Computed values

crystal; case; method; remark; result
HfSSe-on-ZrS2 bilayer, AbC BcA stacked, with the HfSSe layer ordered Se-Hf-S upward; sites lettered from the bottom, anions in capitals, strained to a common lattice; optB86b-vdW; not checked against measurements; calculated band gap 0.42 eV
P42/nmc tetragonal Hf0.5Zr0.5O2:(La,H), La on 6.25% of cation sites, H on 3.12% of anion sites; stress-free, one quasi-random Hf15Zr15La2O62H2 cell; r2SCAN; not checked against measurements; calculated band gap (counting any defect levels) 4.47 eV
antipolar Pbca ZrO2 co-doped with 6.25% Sc on the cation sublattice and 3.12% H on the anion sublattice; stress-free, one quasi-random Zr30Sc2O62H2 cell; HSE06 on r2SCAN+rVV10 geometries; not checked against measurements; calculated band gap (counting any defect levels) 5.30 eV
bilayer of BiTeBr (Te-Bi-Br from the bottom) in AbC BaC stacking; sites lettered from the bottom, anions in capitals; HSE06 on r2SCAN+rVV10 geometries; not checked against measurements; calculated band gap 1.45 eV